DFT results

- GaPTeSe3 (P1): r2SCAN+rVV10 and r2SCAN (remark: signs depend on the cell's orientation) piezoelectric strain coefficient (d21) 9.2 pC/N, piezoelectric strain coefficient (d22) 7.3 pC/N, piezoelectric strain coefficient (d23) -10.2 pC/N, piezoelectric strain coefficient (d24) 0.2 pC/N, piezoelectric strain coefficient (d25) 5.7 pC/N, piezoelectric strain coefficient (d26) 5.0 pC/N
- Ti5O9 (P1): r2SCAN+U and HSE06 (remark: signs depend on the cell's orientation) piezoelectric strain coefficient (d31) -0.4 pC/N, piezoelectric strain coefficient (d32) -0.1 pC/N, piezoelectric strain coefficient (d33) -1.7 pC/N, piezoelectric strain coefficient (d34) -2.0 pC/N, piezoelectric strain coefficient (d35) -2.1 pC/N, piezoelectric strain coefficient (d36) 0.8 pC/N
- InLiP2O7 (P21): r2SCAN meta-GGA (remark: signs depend on the cell's orientation) piezoelectric strain coefficient (d14) 3.5 pC/N, piezoelectric strain coefficient (d16) 2.1 pC/N, piezoelectric strain coefficient (d21) 1.0 pC/N, piezoelectric strain coefficient (d22) -1.0 pC/N, piezoelectric strain coefficient (d23) 0.8 pC/N, piezoelectric strain coefficient (d25) -0.1 pC/N
- VBiCa2O6 (Cmc21): r2SCAN meta-GGA (remark: signs depend on the cell's orientation) piezoelectric strain coefficient (d15) 0.6 pC/N, piezoelectric strain coefficient (d24) -2.9 pC/N, piezoelectric strain coefficient (d31) 0.2 pC/N, piezoelectric strain coefficient (d32) 6.7 pC/N, piezoelectric strain coefficient (d33) -1.8 pC/N
- NbCu3Te2S2 (Cmm2): r2SCAN meta-GGA (remark: signs depend on the cell's orientation) piezoelectric strain coefficient (d15) 5.1 pC/N, piezoelectric strain coefficient (d24) -7.5 pC/N, piezoelectric strain coefficient (d31) 0.3 pC/N, piezoelectric strain coefficient (d32) -2.6 pC/N, piezoelectric strain coefficient (d33) 0.2 pC/N
- VCr2ZnO6 (P1): r2SCAN+U and HSE06 (remark: signs depend on the cell's orientation) piezoelectric strain coefficient (d11) 0.8 pC/N, piezoelectric strain coefficient (d12) -3.3 pC/N, piezoelectric strain coefficient (d13) 0.0 pC/N, piezoelectric strain coefficient (d14) 2.3 pC/N, piezoelectric strain coefficient (d15) -9.7 pC/N, piezoelectric strain coefficient (d16) -2.9 pC/N
- Ga2MgTeSe3 (P1): r2SCAN+rVV10 and r2SCAN (remark: signs depend on the cell's orientation) piezoelectric strain coefficient (d11) -1.6 pC/N, piezoelectric strain coefficient (d12) 0.8 pC/N, piezoelectric strain coefficient (d13) 0.2 pC/N, piezoelectric strain coefficient (d14) 3.2 pC/N, piezoelectric strain coefficient (d15) 0.2 pC/N, piezoelectric strain coefficient (d16) -0.1 pC/N
- V2NbO6 (P1): r2SCAN+U and HSE06 (remark: signs depend on the cell's orientation) piezoelectric strain coefficient (d31) -3.3 pC/N, piezoelectric strain coefficient (d32) 0.9 pC/N, piezoelectric strain coefficient (d33) -1.5 pC/N, piezoelectric strain coefficient (d34) -3.1 pC/N, piezoelectric strain coefficient (d35) -2.6 pC/N, piezoelectric strain coefficient (d36) 1.5 pC/N
- wurtzite-stannite CdCu2SiS4: r2SCAN meta-GGA (remark: signs depend on the cell's orientation) piezoelectric strain coefficient (d15) -6.1 pC/N, piezoelectric strain coefficient (d24) -4.8 pC/N, piezoelectric strain coefficient (d31) -2.0 pC/N, piezoelectric strain coefficient (d32) -2.4 pC/N, piezoelectric strain coefficient (d33) 3.9 pC/N
- GaInMgSe4 (I-4): r2SCAN+rVV10 and r2SCAN (remark: signs depend on the cell's orientation) piezoelectric strain coefficient (d14) 5.6 pC/N, piezoelectric strain coefficient (d15) 0.7 pC/N, piezoelectric strain coefficient (d31) -2.1 pC/N, piezoelectric strain coefficient (d36) 8.4 pC/N
- Ag2GeS3 (Cc): r2SCAN meta-GGA (remark: signs depend on the cell's orientation) piezoelectric strain coefficient (d11) -9.9 pC/N, piezoelectric strain coefficient (d12) 5.2 pC/N, piezoelectric strain coefficient (d13) 3.3 pC/N, piezoelectric strain coefficient (d15) -0.9 pC/N, piezoelectric strain coefficient (d24) -9.7 pC/N, piezoelectric strain coefficient (d26) 24.8 pC/N
- KCa4B3O9 (Ama2): r2SCAN meta-GGA (remark: signs depend on the cell's orientation) piezoelectric strain coefficient (d15) -6.4 pC/N, piezoelectric strain coefficient (d24) -2.0 pC/N, piezoelectric strain coefficient (d31) -0.7 pC/N, piezoelectric strain coefficient (d32) 0.0 pC/N, piezoelectric strain coefficient (d33) 0.1 pC/N